With HSE06 + SOC, we obtain for HfSe₃ (hafnium triselenide) (P2₁/m, No. 11) a σ/τ in the direction of maximum conductivity at zero doping and T = 600 K of 0.013 ×10¹⁸ per Ω m s, a σ/τ in the direction of maximum conductivity at zero doping and T = 900 K of 0.30 ×10¹⁸ per Ω m s, a relaxation-time-normalized conductivity at 600 K (undoped, second-highest principal value) of 0.0045 ×10¹⁸ per Ω m s, a relaxation-time-normalized conductivity at 900 K (undoped, second-highest principal value) of 0.097 ×10¹⁸ per Ω m s, an undoped conductivity-to-relaxation-time ratio in the third most conductive principal direction at 600 K of 0.00044 ×10¹⁸ per Ω m s and an undoped conductivity-to-relaxation-time ratio in the third most conductive principal direction at 900 K of 0.0084 ×10¹⁸ per Ω m s.

Calculations on CaCuSF (P4/nmm) with DFT-r2SCAN (remark: without LO-TO splitting) yield a highest-frequency Γ mode without LO–TO splitting of 362 cm-1.